First-principles data

Within HSE06-D3(BJ)//r2SCAN+rVV10 with a ωB97M-V cluster correction, the etch step (*Si)2(*SiI)SiI + HF(g) → (*Si)2(*SiI)SiF + HI(g) (HF replacing I) on Si(100)-(2×1), with one I on each dimer atom (1.18 nm² cell) (remark: r2SCAN+rVV10 missed its lab check on barriers; includes the strain of a crowded layer) is found to have an energy barrier from the adsorbed reactants to the transition state of 1.41 eV, a transition state energy E_TS referenced to the free reactants of 1.22 eV and a transition-state energy relative to the adsorbed products of 1.73 eV.

Within LAK on r2SCAN geometries, an In atom (bonded to 5 O; 2.51 Å from the defect) at interstitial H (charge -1; as a hydroxyl; nearest metals In at 2.5 Å, In at 2.6 Å, In at 2.6 Å, In at 2.8 Å and In at 2.9 Å) in amorphous indium-zinc oxide (5:1 In:Zn) (remark: such values missed their lab check, which had only other elements; a learned potential made the glass; it may ionize in a larger cell; metals trap two of the electrons, and in HSE06 such forms are almost never as stable as charge +1) is found to have a ¹¹⁵In NQCC (C_Q) of -254 MHz.

a short-circuited HfN(111)/Ga0.67Sc0.33N(0001)/HfN(111) capacitor with a wurtzite film and Hf-terminated electrodes (8 cation planes thick, ordered alloy with zigzag chains of the rarer cation, rock-salt HfN strained to fit the film, single domain) was studied in RPBE on r2SCAN+rVV10 geometries (remark: the same calculation in r2SCAN+rVV10 missed its lab check; an interface reacted; sensitive to the k-mesh; includes any change in the interface's bonding), where its ferroelectric modulation of the electron barrier height (polarisation away from minus towards the electrode) equals 0.26 eV.

CH3CH2C adspecies on the Si termination of Mo5Si3(110) was studied in optB88-vdW//rev-vdW-DF2 (remark: the same calculation in rev-vdW-DF2 missed its lab check), where its formation energy relative to CH4(g) and H2(g) equals 1.86 eV.

Within r2SCAN+rVV10, rutile TiO2 with 1 Zn for Ti and 2 interstitial H in 16 formula units (lowest arrangement found, stress-free, space group P-1) (remark: not checked against measurements; the rutile cell can't hold a distortion that may lower it) is found to have an effective co-ordination number of zinc of 6, a max. Zn displacement from ideal site of 0.00 angstrom, a max. O displacement from ideal site of 0.28 angstrom, a mean distance between hydrogen and its coordinating neighbours of 0.979 angstrom, a min. H bond length of 0.979 angstrom and an effective co-ordination number of hydrogen of 1.

CH2OH adsorbed on the (0001) surface of ruthenium precovered with 1.3 dmbd per nm² (1.59 nm² cell, dmbd: 2,3-dimethylbutadiene) was studied in r2SCAN+rVV10//rev-vdW-DF2 (remark: the same calculation in rev-vdW-DF2 missed its lab check on clean surfaces), where its formation energy E_f with respect to gaseous CH4, H2O and H2 equals 0.92 eV.

Within DFT-HSE06, the titanium-aluminum pair (Ti_Hf–Al_Hf) in o-HfO2 [Pca21] (charge 0, spin 1/2, about C1 symmetry, nucleus: Al with 6 O at 1.88 to 2.03 Å, part of the defect, 1.88 Å from the atom with the most spin) (remark: a lower, rearranged state exists; the electron may be partly the host's own; the isotropic part lacks core polarization) is found to have a ²⁷Al isotropic hyperfine coupling constant of -31.1 MHz and an axial part b of the aluminum-27 hyperfine interaction (A∥ = A_iso + 2b) of 1.19 MHz.

Within ωB97M-V//ωB97X-D3(BJ), the gas-phase silylation SnCl2 + SiHCl3 → Sn(SiCl3)Cl + HCl (remark: not checked against measurements) is found to have a ΔH‡ (298 K, singlet path, vs. separated reactants) of 141.5 kJ/mol.

The reaction O-AlEt2* + OH → O-AlEt(OH)* + Et (ligand's substitution by a radical; following O-H* + AlEt3 → O-AlEt2* + C2H6; the grafted Al is bonded to one O and one OH of the surface) on hydroxylated α-cristobalite SiO2(101) with 4.9 single silanols per nm² (1.63 nm² cell) was studied in HSE06-D3(BJ)//r2SCAN+rVV10 (remark: not checked against measurements), where its relative energy of the transition state (zero = separated reactants) equals -2.54 eV, its barrier for the back reaction of the adsorbed products equals 0.17 eV and its E_a,overall incl. desorption (largest energy increase from any state to a later one) equals 0.33 eV.

one He atom on free-standing monolayer 1H-MoS2 with a vacancy of one Mo and three of its S neighbours (cut from the upper face) was studied in HSE06-D3(BJ) on r2SCAN+rVV10 geometries (remark: r2SCAN+rVV10 missed its lab check on the few such cases measured; the defect has reconstructed, with an atom moved to another site; partly strain, at r2SCAN+rVV10's lattice constant), where its energy at the translocation transition state relative to the isolated gas species and membrane equals 2.02 eV and its transition-state energy above the upper-side physisorption well for passing through the sheet equals 2.06 eV.

A Ga atom (bonded to 4 O; 3.42 Å from the defect) at an O vacancy (charge +2; the missing O was bonded to 1 In, 1 Ga and 2 Zn; nearest metals Ga at 2.2 Å, Zn at 2.2 Å, Zn at 2.3 Å, In at 2.5 Å and Zn at 2.9 Å) in amorphous mixed oxide of indium, gallium and zinc in the atomic proportions 1:3:6 was studied in DFT-r2SCAN (remark: not checked against measurements; a learned potential made the glass; without the cell's charged background, about 0.2 eV higher per unit of positive charge; with the core hole its sign may differ), where its initial-state ΔBE(Ga 1s) vs. the Ga mean in the defect-free film equals 0.29 eV and its Ga 1s binding energy shift without final-state effects, relative to the same atom in the absence of the defect equals 0.19 eV.

the initial intermediate of aqueous cleavage of the Si-Ge bond in Si(GeH3)2(OH)-GeH3, a cluster model for SiGe, by HF together with H3O⁺ (3 further explicit waters, etchant at 1 mol/L, its parts already together, associative path; at this point: adduct) was studied in B3LYP-D4/C-PCM, where its Si–Ge(leaving group) distance equals 2.395 angstrom, its new Si–F bond length equals 1.795 angstrom and its ∠(new bond, bond to LG) equals 94 degrees.

Within r2SCAN+rVV10, a lone Pt ad-atom on Ag(110) (remark: this method missed its lab check on barriers; the adatom is metastable, as it's lower once it enters or rearranges the surface) is found to have a hopping diffusion barrier along the second easiest direction of 2.021 eV and an activation barrier for atomic exchange between the adatom and the surface layer of 0.258 eV.

Helium in an interstitial position (He_i) in NiSi2 [Fm-3m] (under 1 bar of He, if no compound forms) was studied in RPBE on rescaled r2SCAN geometries (remark: not checked against measurements), where its log10 of the helium solubility (atoms per host atom) at 100 °C equals -31.8, its log10 of the helium solubility (atoms per host atom) at 400 °C equals -20.8 and its log10 of the helium solubility (atoms per host atom) at 800 °C equals -15.6.

Within TASK on r2SCAN geometries, Se-doped 4H-SiC (P6₃mc, 1.56% of C sites substituted, 7.6×10²⁰ cm⁻³) (periodic array of neutral dopants, site beside 4 Si (hexagonal), at the undoped r2SCAN lattice, site symmetry m, no spin-orbit coupling) (remark: not checked against measurements; another form is close in energy, and other methods may prefer it) is found to have a calculated average energy of the dopant-induced band in the gap above E_v of 2.21 eV, a calculated offset from the valence band maximum to the bottom of the in-gap dopant band of 1.87 eV, a calculated upper edge of the dopant-induced band in the gap with respect to the valence-band maximum of 2.35 eV, a fractional occupation of the impurity band in the band gap of 100 %, a Se-projected weight of the in-gap impurity band of 3 % and a contribution of the atoms neighboring Se to the in-gap impurity band of 25 %.

An ordered monolayer of the aminosilane C15H33NSi (O-H* + R-SiMe2(NMe2) → O-SiMe2R* + HNMe2, R = undec-10-enyl) on hydroxylated (0001) surface of α-Al2O3 with a bridging OH coverage of 15.3 per nm² (2.04 molecules per nm², 2 per cell) was studied in rev-vdW-DF2 (remark: this kind of calculation missed its lab check; such tilts were far too large), where its mean tilt angle θ of the tails relative to the surface normal equals 61.5 degrees.

the elementary step Ir(1,5-cyclooctadiene)(cyclopentadienyl)* → Ir(cyclo[CCHCHCHCH])(1,5-cyclooctadiene)* + H* over Ir(211) (cod: 1,5-cyclooctadiene) was studied in optB88-vdW//rev-vdW-DF2 (remark: this method puts whole depositions too far uphill; an adsorbate's ring lies on the surface, and has nearly left its metal), where its reaction energy E_rxn, non-interacting separate adsorbates equals -1.29 eV.

Within DD-RSH-CAM, aluminum at the carbon position (Al_C) in Si2CN4 [Aea2] (remark: the carriers may be the host's own; a charge may not be stable; this method missed its lab check) is found to have a charge-state transition level (−/3−) referenced to the VBM of 5.58 eV and a charge-state transition level (−/3−) under the CBM of 1.88 eV.

Within DFT-HSE06, F on O's site in amorphous InGaZnO4 (at an O site originally bonded to Ga at 1.93 Å, Zn at 1.95 Å, Ga at 1.97 Å) (remark: a learned potential made the glass; not checked against measurements; one site in one model) is found to have a Fermi level, counted upwards from the conduction band minimum, at which the ion takes two electrons and parts into a neutral O vacancy and a distant ion (charge +1) of 0.85 eV.

Within rev-vdW-DF2, S diffusion along the coincidence interface of Ir(111) with two sheets of graphene (matched at 13:16 surface cells, rotated by 13.9°, graphene strained by -0.5% and -0.5%) (remark: the same calculation in r2SCAN missed its lab check; an idealized interface) is found to have a solute segregation energy from the preferred site in bulk iridium (negative for binding) of -3.35 eV.

a t-HfO2 (101) slab in vacuum (P42/nmc, 6 cation layers) (indexed on a 3.6 × 3.6 × 5.2 Å cell, with 2 H2O taken up on each face, doped with 1 Si for Hf per 45 Å² cell, dopants in the middle layers) was studied in LDA on r2SCAN+rVV10 geometries (remark: not checked against measurements; sensitive to the arrangement of H; its sign can depend on which middle layer the dopants took), where its doping-induced change in the vacuum-level step (face with the higher undoped vacuum level minus face with the lower) equals -0.15 eV.

the aqueous oxidation of the Si-H bond of SiH(SiH3)2-H (a cluster model of silicon) by HO2⁻ (2 further explicit waters, etchant at 1 mol/L, multistep oxidation) was studied in ωB97M-V/SMD//B3LYP-D4 (remark: this method missed its lab check; the change with temperature is unreliable; probably too high, as this functional overestimates saddles with a long O-O bond), where its effective activation Gibbs energy at 80 °C (maximum rise above the lowest preceding minimum, reactants included) equals 97.2 kJ/mol and its per-bond log10 TST rate (rate in s⁻¹) for 1 M etchant at T = 80 °C equals -1.5.

Mg migration by the vacancy mechanism in HfC [Fm-3m] (on Hf's site, paired with a vacancy of Hf) was studied in PBEsol on r2SCAN geometries (remark: not checked against measurements; a lower path may be missing; activation energies built on it missed their lab check), where its migration barrier in all three dimensions equals 5.05 eV and its maximum saddle-point energy of the dopant-moving jumps, with the lowest dopant–vacancy pair as zero equals 2.42 eV.

the fluorine–oxygen-vacancy complex in the vicinity of the Si(001)–HfO2 interface (2.7 Å into the amorphous HfO2 from interface 1, the upper (001) face of Si against HfO2) was studied in DFT-HSE06 (remark: one site in one model), where its net spin moment, q = +1 equals 0.00 Bohr magnetons, its F–Hf bond length, the shortest bond of the F atom, in charge state +1 equals 2.212 angstrom and its IAO charge of the F atom, charge state +1 equals -0.49 e.

A nitrogen–aluminum divacancy (V_N–V_Al) in AlN (net spin 1 μB at charge -1 and 0 μB at charge -2) was studied in HISS (remark: a lower electronic state was found; such values missed their lab check), where its spectral width of the emission at T = 0 K (e⁻ capture, initial q = -1) equals 0.60 eV and its FWHM at 0 K of the luminescence from hole capture by a centre of charge -2 equals 0.57 eV.

AlAs (F-43m) at a substitutional Se doping level of 3.4×10²⁰ cm⁻³ (As-site dopant fraction x = 1.56%) (periodic array of neutral dopants, at the undoped r2SCAN lattice) was studied in DFT-r2SCAN (remark: the same calculation in HSE06 missed its lab check), where its Δm*_opt/m*_opt due to SOC (rigid-band undoped host, same electron count) equals 0.0 %.

bilayer PbCl2 with CdI2-type layers stacked antiparallel in AbC AcB order (sites lettered from the bottom, anions in capitals) was studied in rev-vdW-DF2 (remark: not checked against measurements), where its VBM relative to the vacuum level above equals -7.509 eV and its E_CBM − E_vac (top side) equals -4.577 eV.

Aluminum in an interstitial position (Al_i) in InP (charge +2, 1 unpaired electron, no free-carrier scattering) was studied in r2SCAN + T-matrix and Boltzmann transport (remark: this method missed its lab check on dopants that give free carriers; the defect's scattering is probably a little low; leaves out scattering by the defect's spin or reorientation), where its κ_lat(300 K) at a defect concentration of 1×10¹⁷ cm⁻³ equals 64.0 W m⁻¹ K⁻¹, its κ_L at 300 K with 1 × 10¹⁸ defects/cm³ equals 62.2 W m⁻¹ K⁻¹, its κ_L at 300 K with 1 × 10¹⁹ defects/cm³ equals 50.5 W m⁻¹ K⁻¹, its lattice thermal conductivity at 300 K for a defect concentration of 1 × 10²⁰ cm⁻³ equals 26.3 W m⁻¹ K⁻¹ and its κ_L at 300 K with 1 × 10²¹ defects/cm³ equals 13.1 W m⁻¹ K⁻¹.

The reaction Ge-Ge + H2S → Ge-SH + H-Ge of one molecule with one Ge-Ge bond in GeSe with an amorphous structure (at one 2.6 Å bond picked as typical, with the attacked Ge bonded to 3 Se and 1 Ge, and the leaving Ge to 2 Se and 1 Ge at angles of 94° and 103° to the bond) was studied in r2SCAN+rVV10 (remark: a learned potential made the glass; other bonds change too), where its zero-point energy correction to the pre-reaction complex energy (relative to the free gas and the empty glass) equals 0.06 eV.

Within r2SCAN on r2SCAN+rVV10 geometries, the reaction Si-O + H2S → Si-SH + H-O of one molecule with one Si-O bond in fluorinated silicate glass (SiOF) containing 7 at.% F (Si36F8O68 cell) (at one 1.62 Å bond picked for a low transition state, with the attacked Si bonded to 1 F and 3 O, and the leaving O to 2 Si at an angle of 122° to the bond) (remark: not checked against measurements; the glass is a bond-switching model) is found to have a ΔE(free molecule + empty glass → pre-reaction complex) of 0.28 eV.

an orthorhombic (Pca2_1) Hf0.5Zr0.5O2(001) ferroelectric capacitor with W(110) electrodes at zero bias (8 cation planes thick, ordered alloy, bcc W strained to fit the film, abrupt single-domain model, polarization counted from cubic fluorite, polarized from bottom to top, with one added H atom between cation planes 5 and 6 from the bottom, one per 79 Å², neutral cell, planes counted from the interface that the polarization points away from) was studied in r2SCAN+rVV10 (remark: not checked against measurements), where its cation ⟨q_Bader⟩ in cation layer 1 equals 2.43 e, its cation ⟨q_Bader⟩ in cation layer 2 equals 2.67 e, its cation ⟨q_Bader⟩ in cation layer 3 equals 2.67 e, its cation ⟨q_Bader⟩ in cation layer 4 equals 2.67 e, its cation ⟨q_Bader⟩ in cation layer 5 equals 2.67 e and its cation ⟨q_Bader⟩ in cation layer 6 equals 2.66 e.

Within optB88-vdW//rev-vdW-DF2, the reaction Pt(CH3)2(CO)2* + O* → Pt(CH3)2(CO)* + CO2* on Pt(111) (remark: this method puts whole depositions too far uphill) is found to have a reaction energy E_rxn, non-interacting separate adsorbates of -0.44 eV.